DFT results

With PBEsol, we obtain for a (110) surface slab of radium telluride (RaTe) (about 13 Å thick) a calculated minimum direct band gap of 1.285 eV.